DFT results

[DFT (r2SCAN)] Fr2K2OCl2 (#139) (remark: doubtful): harmonic mean of the directional hole effective masses = 1.777 m_e
[DFT (PBEsol)] InGaAlSb3 (#36) (remark: doubtful: the gap is so narrow that the bands may be inverted): harmonic mean of the directional hole effective masses = 0.059 m_e